A 2D form of black As (1-layer slab) was studied in PBE+D3, where its EA equals 3.8 eV. Within rev-vdW-DF2, a 2D form of ZrSn<sub>2</sub>S<sub>6</sub> (space group C2/m, monoclinic) (2 ML) is found to have an EA of 6.0 eV.